At the r2SCAN+U level, the (102) surface of Ba2YFe3O8 (P4/mmm) (ending in half a plane of FeO over Ba, from the bulk band edges) shows an ionization potential of 4.58 eV.